With r2SCAN+rVV10, we obtain for Ag [Fm-3m] (remark: doubtful) a N(E) within ~0.4 eV of EF of 0.280 states/eV per atom.
Calculations on Fe4 Ga4 Hf1 Ir4 Ti2 Zr1 [I-42m] with EV93 yield a N(E) within ~0.4 eV of EF of 0.323 states/eV per atom.
With GGA-PBEsol, we obtain for a neutral Ga-on-Mg antisite (next to 3 Ga, 4 Mg and 4 Pt) in Mg4Pt2GaSi [P-6m2] (32-atom cell) a N(E) within ~0.4 eV of EF of 0.209 states/eV per atom.
With r2SCAN meta-GGA, we obtain for neutral Nb on the Ru site in Ta2NbWRu2 intermetallic [Cmmm] (24-atom cell) a N(E) within ~0.4 eV of EF of 0.473 states/eV per atom.
Calculations on Li substituting for Zn in HfCu4Zn4 [I4/mmm] (1 in 12) with GGA-PBEsol yield a N(E) within ~0.4 eV of EF of 0.331 states/eV per atom.
Calculations on Hf4IrCo3 intermetallic [R-3m] with r2SCAN meta-GGA yield a N(E) within ~0.4 eV of EF of 0.427 states/eV per atom, a spin polarisation of the electronic states near the Fermi level of 64.24 % and a maximum local spin moment of 1.549 Bohr magnetons.
With OFR2, we obtain for a neutral Ni vacancy defect in scandium ruthenium nickel silicide ScRuNiSi2 [I-4m2] (25-atom cell) a N(E) within ~0.4 eV of EF of 0.521 states/eV per atom.
Calculations on a substitutional As impurity at the Al site in MoSi2-type Au2Al [I4/mmm] (1 in 9) with r2SCAN+rVV10 yield a N(E) within ~0.4 eV of EF of 0.245 states/eV per atom.
Calculations on a neutral Pd vacancy defect in Ge2 Ni2 Pd1 Si1 [P4mm] (24-atom cell) with SCAN yield a N(E) within ~0.4 eV of EF of 0.458 states/eV per atom.
With r2SCAN meta-GGA, we obtain for Mg6ZnAl [P3m1] a N(E) within ~0.4 eV of EF of 0.365 states/eV per atom.
With PBEsol+SOC, we obtain for NpSi2 [C2/c] a N(E) within ~0.4 eV of EF of 1.601 states/eV per atom, a maximum local spin moment of 2.945 Bohr magnetons and a largest magnitude of the atomic orbital moment μL of 2.646 Bohr magnetons.
With DFT-LDA, we obtain for a substitutional Cd impurity at the Ga site (next to 1 Ga, 5 Hf and 3 Zn) in Hf3ZnGa3 intermetallic [C2/m] (1 in 18) a N(E) within ~0.4 eV of EF of 0.522 states/eV per atom.
With GGA-PBEsol, we obtain for a substitutional Pt impurity at the Pd site (site 1 of 5) in Pd7Ag5 intermetallic [Pmm2] (1 in 21) a N(E) within ~0.4 eV of EF of 0.832 states/eV per atom.
Calculations on a substitutional Zr impurity at the W site (next to 2 Mo, 1 Nb and 5 W) in NbW4Mo intermetallic [C2/m] (1 in 24) with r2SCAN meta-GGA (remark: doubtful) yield a N(E) within ~0.4 eV of EF of 0.439 states/eV per atom.
Calculations on a substitutional As impurity at the S site in a sheet of niobium sulfide NbS2 (1 in 24) with GFN1-xTB (tight binding) yield a N(E) within ~0.4 eV of EF of 0.749 states/eV per atom.
With r2SCAN meta-GGA, we obtain for FeCo6Ni2 intermetallic [C2/m] a N(E) within ~0.4 eV of EF of 0.837 states/eV per atom, a spin polarisation of the electronic states near the Fermi level of -67.86 % and a maximum local spin moment of 2.924 Bohr magnetons.
Calculations on S6 Se1 Sn4 Te1 [P3m1] with HSE06+D3(BJ) (remark: doubtful) yield a N(E) within ~0.4 eV of EF of 0.083 states/eV per atom.
Calculations on a substitutional Sb impurity at the P site (4-fold site) in molybdenum phosphide MoP2 [Cmc21] (1 in 24) with AM05 yield a N(E) within ~0.4 eV of EF of 0.194 states/eV per atom.
Calculations on Se2 Te1 Y4 [R-3m] with BLYP yield a N(E) within ~0.4 eV of EF of 0.672 states/eV per atom.
With r2SCAN+rVV10, we obtain for a neutral Co vacancy defect in Sc2CoGa intermetallic [Fm-3m] (32-atom cell) (remark: not the ground state) a N(E) within ~0.4 eV of EF of 0.483 states/eV per atom, a spin polarisation of the electronic states near the Fermi level of 6.34 %, a total spin moment per cell of 7.449 Bohr magnetons and a maximum local spin moment of 1.714 Bohr magnetons.
With OFR2, we obtain for Br2 Cl2 Cu1 In1 Tl1 [Cmcm] a N(E) within ~0.4 eV of EF of 0.427 states/eV per atom.
Calculations on Ga substituting for Ni in Ti2Ni [Fd-3m] (1 in 8) with HISS yield a N(E) within ~0.4 eV of EF of 0.409 states/eV per atom.
With DFT-LDA, we obtain for a substitutional Zn impurity at the Ge site (site 1 of 3) in As1 Cu4 Ge3 La2 [P4mm] (1 in 9) a N(E) within ~0.4 eV of EF of 0.290 states/eV per atom.
Calculations on a two-dimensional (2D) nanosheet of tungsten rhenium selenide WReSe4 with GGA-PBEsol yield a N(E) within ~0.4 eV of EF of 0.345 states/eV per atom.